amorphous InGaZnO4 of low density (5.53 g/cm³), In atom (bonded to 5 O; 3.47 Å from the defect) at interstitial H (charge -1; as H on metal; nearest metals Ga at 1.6 Å, Zn at 2.0 Å, Ga at 2.6 Å, Zn at 3.1 Å and In at 3.2 Å)
functional: LAK on r²SCAN geometries
remark: such values missed their lab check, which had only other elements; a learned potential made the glass; usually not the lowest form at this charge
C_Q (e²qQ/h) of ¹¹⁵In: -208 MHz